DFT results

Ti₂Ta₃W (P1̄) was studied in r2SCAN, where its density ρ equals 13.15 g/cm^3, its energy relative to competing phases equals 35 meV/atom, its cohesive energy per atom equals 6.87 eV per atom and its DOS(EF) equals 1.15 per eV per atom.